Simulation summary

At the PET-MAD-S 1.6 (machine-learned potential) level, cubic perovskite cesium magnesium chloride (at 4 GPa) shows a mean atomic volume of 23.8 Å³/atom.